DFT results

crystal	symmetry	case	theory	remark	defect formation energy [eV]
Au5SiSb	P4/mmm	neutral Au antisite on the Si site (AuSi), 28-atom cell, from the pure elements	r²SCAN	-	0.3
Pd9PtNb2	P4/mmm	neutral Pt antisite on the Nb site (PtNb), 24-atom cell, from the pure elements	HSE06	doubtful: it includes the strain energy of another functional's geometry	1.7